DFT results

Task: estimate the r²SCAN with a full core hole result for an O atom (of a hydroxyl; neighbours Ga at 1.95 Å (which has 5 O), Ga at 2.06 Å (5 O), In at 2.39 Å (6 O); H at 0.973 Å; 0.97 Å from the defect) at interstitial H (charge +1; as a hydroxyl; nearest metals Ga at 2.3 Å, Ga at 2.4 Å, In at 2.8 Å, Ga at 3.0 Å and Ga at 3.0 Å) in amorphous indium-gallium oxide (1:2 In:Ga) (remark: such values missed their lab check; a learned potential made the glass).
Answer: shift of the onset of the O K-edge absorption (relative to the same atom without the defect) 1.85 eV and shift of the centroid of the O K-edge absorption (relative to the same atom without the defect) 0.56 eV

Q: What does r²SCAN+rVV10 give for tetragonal (P42/nmc) ZrO2:Pr with Pr at a cation-site fraction of 12.5% and compensating V_O at an O-site fraction of 3.12% (stress-free, one quasi-random Zr28Pr4O62 cell)?
A: The effective coordination number of Pr is 7.7, the mean bond length of Pr is 2.412 Å, the effective coordination number of Zr is 6.8, the mean bond length of Zr is 2.160 Å, the effective coordination number of O is 3.4 and the mean bond length of O is 2.178 Å.

Q: What does r2SCAN meta-GGA give for a Ga atom (bonded to 4 O; 3.36 Å from the defect) at an O vacancy holding one H (charge -1; as H on metal; the missing O was bonded to 1 Ga and 3 Zn; nearest metals Zn at 1.7 Å, Ga at 1.8 Å, Zn at 2.1 Å, Zn at 2.1 Å and Ga at 3.4 Å) in a-InGaZnO (In:Ga:Zn = 1:3:6) (remark: not checked against measurements; a learned potential made the glass; it may ionize in a larger cell; metals trap two of the electrons, and in HSE06 such forms are almost never as stable as charge +1; without the cell's charged background, about 0.2 eV higher per unit of positive charge; with the core hole its sign may differ)?
A: The initial-state Ga 1s binding-energy shift (relative to its element's mean in the defect-free film) is -0.04 eV and the initial-state Ga 1s binding-energy shift (relative to the same atom without the defect) is 0.04 eV.

Q: What does DD-PBE0 on r²SCAN geometries give for a single In impurity atom in densified SiO2 glass (mean over cells' lowest sites) (remark: not checked against measurements; the glass is a bond-switching model)?
A: The transition level above valence band (+3/+1) is 3.15 eV and the transition level above valence band (+1/0) is 7.70 eV.

Q: What does rev-vdW-DF2//r²SCAN+rVV10 give for the reaction O-H* + SiH3(NiPr2) → O-SiH3* + HNiPr2 (first ligand exchange) on hydroxylated monoclinic-phase HfO2(001) at 7.6 bridging OH per nm² (1.06 nm² cell) (remark: r2SCAN+rVV10 missed its lab check on barriers; other bonds change too)?
A: The activation barrier (from an intermediate) is 0.32 eV, the transition-state energy (relative to the separated reactants) is -0.80 eV, the reverse barrier (from the adsorbed products) is 0.58 eV and the overall barrier (largest rise from any state to a later one, desorption included) is 0.65 eV.

Task: estimate the r²SCAN on r²SCAN+rVV10 geometries result for a Cl atom (bonded to Si; accepting 2 H bonds from N; one of 2 alike) of intact adsorbed SiCl4 on AlN(10-10) with one NH2 adsorbed at each top-layer Al site and one H at each top-layer N site (coverage 1.08 per nm²).
Answer: Bader charge of Cl (ground state) -0.76 e, Bader charge of Cl (with the core hole, counting its charge) -0.01 e, adsorbate's gain of Bader electrons with the core hole (which overstates the charge transfer) 0.15 and range of the initial-state Cl 2p3/2 shifts over the like atoms (highest less lowest) 0.13 eV

Task: estimate the r²SCAN+rVV10 result for the reaction Ga(CH3)2* → GaCH3* + CH3* (decomposition of an adsorbed fragment; the group's CH3 moves to a surface Al atom that is three or more bonds from its site, and its Ga atom bonds to a surface As atom that is two bonds from its site) at two bonded surface atoms (Al-CH3 and As-Ga(CH3)2) on otherwise adsorbate-free AlAs(110) surface (1.36 nm² cell) (remark: this method missed its lab check on barriers).
Answer: activation barrier 0.75 eV and reverse barrier 0.27 eV

Q: What does LAK on r²SCAN geometries give for an O atom (bonded to 2 In and 1 Ga; 2.87 Å from the defect) at an O vacancy (charge +2; the missing O was bonded to 1 In, 2 Ga and 1 Zn; nearest metals Zn at 2.2 Å, Ga at 2.3 Å, Ga at 2.3 Å, In at 2.5 Å and Ga at 3.3 Å) in amorphous In-Ga-Zn oxide (In:Ga:Zn = 2:3:1) (remark: such values missed their lab check; a learned potential made the glass; includes a lasting rearrangement of the glass)?
A: The quadrupole coupling C_Q of ¹⁷O is 4.07 MHz.

Task: estimate the r2SCAN meta-GGA result for a Ga atom (bonded to 4 O at 1.82 to 1.92 Å) in amorphous Ga-Zn oxide (Ga:Zn = 1:5) (defect-free, quenched sample 7) (remark: such values missed their lab check; a learned potential made the glass).
Answer: quadrupole coupling C_Q of ⁷¹Ga 28.7 MHz and field-gradient asymmetry η 0.18

Q: What does r²SCAN+rVV10 give for one Ga atom on free-standing monolayer 1H-MoTe2 with one Te vacancy in the upper face (at the transition state for passing through)?
A: The height above the sheet's mid-plane is -2.36 Å, the Bader charge of Ga is 0.37 e, the Hirshfeld moment of Ga is 0.07 μB, the net spin moment is 1 μB, the shortest Ga-Te distance is 2.48 Å and the shortest Ga-Mo distance is 2.65 Å.

Q: What does ωB97M-V//PBE0-D3(BJ) give for the gas-phase reaction Cu(hfac)(PF3) → Cu(hfac) + PF3 (hfac: hexafluoroacetylacetonato) (remark: this method missed its lab check)?
A: The Gibbs energy of reaction at 700 K and 1 bar is 10 kJ/mol.

Task: estimate the rev-vdW-DF2 result for an ordered monolayer of the phosphonic acid C6H6F9O3P (R-PO(OH)2 → RPO3H* + H*, R = 1H,1H,2H,2H-perfluorohexyl, H* on a surface anion) on clean rutile TiO2 (110) surface (2.09 molecules per nm², 2 per cell) (remark: not checked against measurements; sensitive to the slab's thickness).
Answer: reaction energy per molecule (from the uncoated surface and the gas, negative if favourable) -3.07 eV and reaction energy per area (from the uncoated surface and the gas, negative if favourable) -6.4 eV/nm²

Q: What does rev-vdW-DF2 give for the MoSi2(110) surface step CH2CHCCH(a) → CHCHCCH(a) + H(a) (tetragonal phase, Mo/Si-terminated) (remark: not checked against measurements)?
A: The reaction energy (each species adsorbed separately) is 0.16 eV.

Task: estimate the r2SCAN meta-GGA result for an In atom (bonded to 4 O; to 5 O without the defect; 2.48 Å from the defect) at an O vacancy (charge +2; the missing O was bonded to 1 In and 3 Zn; nearest metals Zn at 2.3 Å, Zn at 2.3 Å, Zn at 2.5 Å, In at 2.5 Å and Zn at 3.1 Å) in amorphous indium-zinc oxide (1:3 In:Zn) (remark: such values missed their lab check, which had only other elements; a learned potential made the glass; includes a lasting rearrangement of the glass).
Answer: quadrupole coupling C_Q of ¹¹⁵In 442 MHz and field-gradient asymmetry η 0.67

Task: estimate the HSE06 hybrid DFT result for Cr on B's site in BN (space group F-43m) (charge 0, spin 3/2, about C2v symmetry, nucleus: Cr with 4 N at 1.81 to 1.82 Å, part of the defect and with the most spin) (remark: transition-metal guests' couplings missed their lab check; the orbital term is left out, and may be large).
Answer: isotropic ⁵³Cr hyperfine coupling a 16.2 MHz and axial ⁵³Cr hyperfine coupling b (A∥ = a + 2b) 5.28 MHz

Q: What does r²SCAN ΔSCF give for a Ti atom (bonded to 1 O at 1.98 Å and 5 N at 2.03 to 2.18 Å; 2.9 Å from the defect's centre; in the electrode's outer plane) at N on O's site (0.7 Å outside the electrode's outer plane) in a stack of metal-insulator-metal stack of monoclinic (010) ZrO2 with (001) TiN electrodes and an additional oxygen dose of 5.5 × 10¹⁴ atoms/cm² (remark: atoms' shifts narrowly missed their lab check; one small model of the interface; includes a wider rearrangement of the stack; atoms move off their sites)?
A: The core-level Ti 2p3/2 binding energy (from the Fermi level, calibrated to one measured line) is 455.86 eV and the core-level Ti 2p binding-energy shift (relative to the mean line inside the electrode without the defect) is 0.81 eV.

Task: estimate the rev-vdW-DF2//r²SCAN+rVV10 result for the reaction Cu(CF3COO)2* → Cu vacancy + Cu(CF3COO)2(g) at a top Cu atom (originally bonded to 4 Cl) on CuCl2(001) (1.67 nm² cell) (remark: not checked against measurements; a lower magnetic state may exist; its electronic state is in doubt).
Answer: desorption energy of the etch product 1.96 eV

Q: What does HSE06 on r²SCAN geometries give for an In atom (bonded to 6 O; 3.24 Å from the defect) at interstitial H (charge -1; as H on metal; nearest metals Zn at 1.7 Å, In at 1.9 Å, In at 2.8 Å, Zn at 2.8 Å and Zn at 2.9 Å) in amorphous indium-zinc oxide (1:5 In:Zn) (remark: such values missed their lab check, which had only other elements; a learned potential made the glass; usually not the lowest form at this charge)?
A: The quadrupole coupling C_Q of ¹¹⁵In is 222 MHz.

Task: estimate the rev-vdW-DF2//r²SCAN+rVV10 result for the reaction O-AlMeCl* + OH → O-AlCl(OH)* + Me (ligand's substitution by a radical; following O-H* + AlMe2Cl → O-AlMeCl* + CH4; the grafted Al is bonded to one O and one OH of the surface) on hydroxylated α-cristobalite SiO2(101) with 4.9 single silanols per nm² (1.63 nm² cell) (remark: not checked against measurements; a barrierless path may exist; the saddle may be that of another motion; the surface has already gained unpaired spins).
Answer: activation barrier (from the adsorbed state) 0.15 eV

Task: estimate the transition-state theory with Eckart tunneling on ωB97M-V//ωB97X-D3(BJ) result for the gas-phase oxygen transfer Ir(CH2CHCH2)(CO)3 + N2O → IrO(CH2CHCH2)(CO)3 + N2 (remark: this method missed its lab check on rates; the pair may be trapped as a complex; a far lower saddle may exist).
Answer: log10 of the rate constant in cm³ molecule⁻¹ s⁻¹ (100 °C, high-pressure limit) -38.1, log10 of the rate constant in cm³ molecule⁻¹ s⁻¹ (200 °C, high-pressure limit) -32.7, log10 of the rate constant in cm³ molecule⁻¹ s⁻¹ (300 °C, high-pressure limit) -29.2 and log10 of the rate constant in cm³ molecule⁻¹ s⁻¹ (400 °C, high-pressure limit) -26.7

Q: What does r²SCAN+rVV10 give for vacancy-compensated Ca-doped Pca2₁ Hf0.5Zr0.5O2, Ca on 6.25% of cation sites and vacancies on 3.12% of O sites (clamped to the polar phase's (001) plane at -2% biaxial strain, in its own lowest orientation, one quasi-random Hf15Zr15Ca2O62 cell) (remark: not checked against measurements)?
A: The calculated band gap (counting any defect levels) is 4.00 eV.

Q: What does HSE06 on r²SCAN geometries give for an In atom (bonded to 6 O; 3.02 Å from the defect) at an O vacancy holding two H (charge +2; as one H on metal and a hydroxyl; the missing O was bonded to 3 In and 1 Ga; nearest metals Ga at 1.8 Å, In at 2.2 Å, In at 2.5 Å, In at 2.8 Å and In at 3.6 Å) in a-InGaZnO (In:Ga:Zn = 10:1:1) (remark: such values missed their lab check, which had only other elements; a learned potential made the glass; includes a lasting rearrangement of the glass)?
A: The quadrupole coupling C_Q of ¹¹⁵In is -172 MHz.

Q: What does PBEsol on r²SCAN geometries give for osmium at the tungsten position in WSi2 (tungsten disilicide) (space group I4/mmm) (rich limits set by the pure elements or spontaneous vacancies, ignoring other compounds) (remark: not checked against measurements; may not be converged with the cell's size)?
A: The solution energy (W-rich, Os from bulk Os) is 0.84 eV and the solution energy (Si-rich, Os from bulk Os) is -0.50 eV.

Q: What does optB86b-vdW on r²SCAN geometries give for iridium vacancy hopping in IrSi (iridium monosilicide) (space group Pnma) (self-diffusion, axes b < a < c, rich limits set by the pure elements or spontaneous vacancies, ignoring other compounds) (remark: the same calculation in r2SCAN missed its lab check; an upper bound; diffusion in real samples may be far faster)?
A: The activation energy of diffusion with equilibrium vacancies (Ir-rich) is 4.30 eV and the activation energy of diffusion with equilibrium vacancies (Si-rich) is 3.01 eV.

Task: estimate the rev-vdW-DF2 result for the reaction Ni(CH2CHCH2)(Cp)* → Ni(cyclo[CCHCHCHCH])(CH2CHCH2)* + H* on Ni-terminated δ-Ni2Si(100) (axes b < a < c) precovered with 4.8 I per nm² (1.05 nm² cell) (remark: the layer rearranges into a higher form than its reference, and a lower one may exist).
Answer: C-H distance in the transition state (breaking bond) 1.60 Å, magnitude of the transition state's imaginary frequency (rigid slab) 880 cm-1, net Bader charge on the adsorbate in the transition state -0.77 e and zero-point correction to the forward barrier -0.21 eV

Q: What does rev-vdW-DF2 give for an ordered monolayer of the phosphonic acid C11H25O4P (R-PO(OH)2 → RPO3H* + ½ H2, R = 11-hydroxyundecyl) on bare Ni(111) substrate (4.81 molecules per nm², 1 per cell) (remark: not checked against measurements; uncertain by about 0.2 μB)?
A: The change in the ferromagnetic slab's spin moment on coating is 0.2 μB per molecule.

Task: estimate the r²SCAN ΔSCF on r²SCAN+rVV10 geometries result for a Mo atom (in F5Mo; bonded to 5 F, and to Cu of the surface) of the adsorbed product of the step MoF6 → MoF5* + F* on adsorbate-free Cu(111) (coverage 1.14 per nm²) (remark: its lab check passed, but had no case like this; may be in another magnetic state; its calibration, in a metal, may not carry over; the product may have lower forms; less sure for a transition metal in a compound).
Answer: core-level Mo 3d5/2 binding energy (from the Fermi level, calibrated to one measured line) 228.87 eV

Task: estimate the r²SCAN+rVV10 result for Ti-doped tetragonal Hf0.5Zr0.5O2 (P42/nmc) with 12.5% of the cation sites substituted (clamped to the polar phase's (001) plane at -2% biaxial strain, in its own lowest orientation, one quasi-random Hf14Zr14Ti4O64 cell) (remark: this method missed its lab check; the tetragonal cell is distorted, and is tetragonal only on average).
Answer: mean static permittivity (at fixed strain) 34.1, static permittivity normal to the film (at fixed strain, with its fourfold axis along the film's normal) 19.7, lowest principal static permittivity (at fixed strain) 19.5, middle principal static permittivity (at fixed strain) 34.7 and highest principal static permittivity (at fixed strain) 48.0

Task: estimate the r²SCAN molecular dynamics result for the recoil ejection of AlCl3 from the surface of rearranged form of amorphous Al2O3 with OH, then modified (added HCl: 5.4 per nm²) (kick along the outward normal to the group AlCl3 as a whole, which has 1 Al-O bond to the surface and whose Al lies 1.57 Å below the highest atom, 1.11 nm² cell at 0 K, one trajectory after a recoil of 5.273 eV) (remark: may be off, as the trajectory didn't conserve energy well; a learned potential made the glass).
Answer: magnetic moment within the AlCl3's atomic spheres (at 19.3 fs) 0.00 μB, magnetic moment within the AlCl3's atomic spheres (at 41.8 fs) 0.00 μB, magnetic moment within the AlCl3's atomic spheres (at 73.3 fs) 0.00 μB, magnetic moment within the AlCl3's atomic spheres (at 158.8 fs) 0.00 μB, magnetic moment within the AlCl3's atomic spheres (at 337.3 fs) 0.00 μB and magnetic moment within the AlCl3's atomic spheres (at 464.8 fs) 0.00 μB

Q: What does LAK on r²SCAN geometries give for an O atom (bonded to 2 Ga and 1 Zn; 2.88 Å from the defect) at interstitial H (charge -1; as H on metal; nearest metals Ga at 1.8 Å, In at 2.1 Å, Ga at 2.5 Å, Zn at 2.6 Å and Ga at 2.6 Å) in a-InGaZnO (In:Ga:Zn = 1:3:2) (remark: such values missed their lab check; a learned potential made the glass; usually not the lowest form at this charge)?
A: The quadrupole coupling C_Q of ¹⁷O is -4.24 MHz.

Task: estimate the rev-vdW-DF2 on r²SCAN+rVV10 geometries result for the reaction Si-O + NH3 → Si-NH2 + H-O of one molecule with one Si-O bond in HfSiO4 in the amorphous state (at one 1.62 Å bond picked as typical, with the attacked Si bonded to 4 O, and the leaving O to 2 Si at an angle of 138° to the bond) (remark: the same calculation in r2SCAN+rVV10 missed its lab check on reaction energies; a learned potential made the glass; other bonds change too; the search is unsure in glasses with a metal).
Answer: reaction energy (from the free gas and the empty glass, negative if favourable) 0.69 eV

Q: What does r²SCAN molecular dynamics give for one impact of a neutral 4 eV Xe atom on bare Pt(111) (incident at 45° from the normal, on a line that passes 1.61 Å from Pt at the top and 0.84 Å from Pt at the top, slab at 0 K, depths below the host's highest atom, negative above it) (remark: one trajectory, not a mean)?
A: The kinetic energy of the slab (at 1.3 fs) is 0.00 eV, the kinetic energy of the slab (at 27.2 fs) is 0.00 eV, the kinetic energy of the slab (at 53.7 fs) is 0.00 eV, the kinetic energy of the slab (at 80.1 fs) is 0.00 eV, the kinetic energy of the slab (at 107.1 fs) is 0.01 eV and the kinetic energy of the slab (at 130.4 fs) is 0.21 eV.